r²SCAN run on NiV3S6 (C2/m) finished: V/N = 17 Å^3/atom